With TASK on r2SCAN geometries, we obtain for Fd-3m diamond doped to a level of 2.8×10²¹/cm³ by replacing 1.56% of its C with Ge (periodic neutral impurities, r2SCAN lattice of the undoped host, spin-orbit coupling neglected) (remark: the same calculation in HSE06 missed its lab check) a calculated bandgap shift upon doping, measured between the host-like band edges of -0.219 eV.
With r2SCAN+rVV10, we obtain for an F atom (in F5W; bonded to W; accepting an H bond from O; one of 4 alike) of the adsorbed product of the step O-H* + WF6 → O-WF5* + HF on OH-terminated 4H-SiC(0001) (one OH per surface Si atom) (coverage = 1.02/nm2) (remark: an idealized termination; the product may have lower forms) a d_F-W of 1.88 angstrom, a H···A hydrogen-bond length (accepted from O) of 1.71 angstrom and a z coordinate relative to the highest non-hydrogen atom of the slab without adsorbate of 2.0 angstrom.